Task: estimate the r²SCAN result for the recoil ejection of Si2Br5 from the surface of initially bare Si(100), with buckled dimers (p(2×2)), then modified (added Br: 13.5 per nm²) (kick along the outward normal to the group Si2Br5 as a whole, which has 1 Si-Si bond to the surface and whose Si lies 3.48 Å below the highest atom, 1.18 nm² cell at 0 K).
Answer: length of its Si-Si bond to the surface (before the kick) 2.46 Å, Si-Si bond length within the group (before the kick) 2.40 Å, mean r(Si-Br) in the group before the kick 2.22 Å and net charge of the group from Bader analysis before the impulse -0.02 e